compound	symmetry	system	method	remark	result
Al2O3: the α-Al2O3(0001) surface with 1 Cl, 1 F and 2 H added, and 1 O removed, structure 382138	-	-	our DFT code (PBEsol)	-	ΔE vs. initial structure -0.14 eV
K₂CuNbSe₄	Fddd, orthorhombic	-	hybrid DFT (HSE06)	-	computed Eg (direct) 2.22 eV
Na3MoO4Cl	P4/nmm	element: Na, temperature: 600, vacancies: 2	PET-MAD, by classical dynamics	-	Arrhenius barrier E_act for Na diffusion at a vacancy fraction of 2% on Na sites, by MD with a universal ML force field 0.49 eV
Tm₃Cu₄Si₄	Immm, orthorhombic	(110) surface	DFT (r2SCAN)	on (110), with the saddle 0.35 eV below the gas	r2SCAN NH₃(g) dissociative chemisorption barrier 0.00 eV
high-k/metal gate stack of HfN over 1.8 nm HfO₂ over 0.7 nm SiO₂ with 1 N incorporated in the oxygen plane and 2 Sc in the contact plane	-	-	our DFT code (LDA)	-	gate threshold voltage -0.183 V; log₁₀(J_gate) -1.85 A/cm²; channel charge per unit area 14.3 10¹²/cm²; effective work function 4.02 eV; work of separation 5.99 J m-2
zircon-type ThSiO₄	-	-	hybrid DFT (HSE06)	-	computed Eg 6.92 eV
K₂NiP	Cmcm, orthorhombic	(110) surface	DFT (r2SCAN)	-	work function Φ 2.48 eV
1.06 µm of GaAs, doped to 3e16 cm⁻³	-	-	VASP (mBJ)	-	VBR 30.0 V; log10 of the tunneling current at the breakdown voltage -17.8 A/cm²; electron drift velocity vd at breakdown 0.509 10⁷ cm/s; field for a hole ionization rate of 10⁴ cm⁻¹ 0.341 MV/cm
GaIn₃As₄ (ε = −1.6%)	-	-	HSE with spin-orbit coupling, exact exchange interpolated by composition	-	energy of the lowest X or L valley above the Γ valley 0.566 eV
PaReO₆	Fd-3m, cubic	-	DFT (r2SCAN)	-	crystallographic density Dx 7.10 g cm⁻³; atomization energy per atom 6.45 eV/atom
ZnTe (dopant: Li, doping density: 10^17.65/cm³, growth: 680 °C at anion share 1)	-	-	VASP (PBEsol)	in holes, at the solubility limit	log10 of the doping limit in cm⁻³ 20.14
CoAuO2	P63/mmc	(10-10) surface, against: TiO2	HSE06, with the vacuum from r2SCAN	-	IP (HSE06) 5.69 eV; electron affinity χ calculated with HSE06 4.23 eV
La₄In₃Te	Pm-3m, cubic	-	DFT (r2SCAN)	-	net magnetization 0.12 μB per atom
Pt on 3-plane ZnSe on Ge(110)	-	-	our DFT code (LDA)	-	electron injection barrier 0.773 eV; log10 of the midgap density of states 13.40 per eV and cm²; work of separation 1.13 J m-2
GdPt₇Pb₂	I4/mmm, tetragonal	-	DFT (r2SCAN)	-	ΔEf -0.49 eV/atom
ATO-type GaPO4 with Sn and a proton	-	-	our DFT code (PBE-D4)	-	E_bind(NH₃) 106 kJ/mol; E_bind(H₂O) 79.8 kJ/mol; mass per unit volume 3.07 g cm⁻³; diameter of the largest sphere that can pass through the pores 3.7 Å
SiC:P ([P] = 1.2×10¹⁶ cm⁻³, ε = +0.44%)	-	-	VASP (PBEsol)	the next with an even envelope	energy splitting to the next level 32.2 meV
HfO2: monoclinic HfO2 with 1 Ti added, and 1 Hf and 1 O removed, structure 601279	-	-	DFT (r2SCAN)	-	ΔE vs. initial structure -0.20 eV
Si: silicon with 3 O added and 1 Si removed, structure 662f5d	-	-	our DFT code (PBEsol)	-	ΔE vs. initial structure 0.23 eV
CaMg₂As₂	P-3m1, trigonal	-	hybrid DFT (HSE06)	-	computed Eg (direct) 2.48 eV
InP (dopant: Cd, dopant density: 1×10¹⁵/cm³, applied strain: +0.6%)	-	-	effective-mass theory with HSE06 parameters and dopant level	the next with an even envelope	energy splitting to the next level 29.0 meV
Sr2MgZnF8	Cm	-	TASK	-	TASK-calculated energy separation between the lowest direct gap and the fundamental gap 0.51 eV
BaIn₂O₄	P2₁/m, monoclinic	-	DFT (r2SCAN)	-	ΔEf -2.17 eV/atom
Re₄₇Sb	P-62m, hexagonal	no spin	DFT (r2SCAN)	-	ΔEf 0.03 eV/atom